Computed values

We ran r²SCAN on ScSeS in P-1 and found that its calculated smallest direct band-gap energy E$_{g}$,dir is 1.40 eV.